Calculated properties

PBEsol0 predicts that CsRbSnI6 (F-43m, No. 216) has a calculated band gap of 1.31 eV.